- monoclinic Ti4CoNiCu2 in P21/m, (2+2) SL: PBE mean distance from Co to its 14 nearest neighbours 2.750 Å, mean distance from Ni to its 14 nearest neighbours 2.773 Å